α-quartz SiO2(0001) (9.7 geminal silanols nm⁻²), band of the bend of OH bonded to Si (the higher in wavenumber of 2 such; 3 modes per cell) at the reacting site after the step O-H* + HfCl4 → O-HfCl3* + HCl, 1.4 nm² cell | DFT-PBEsol (remark: such values missed their lab check in r2SCAN+rVV10; the product may have lower forms) | harmonic wavenumber (intensity-weighted mean): 1076 cm-1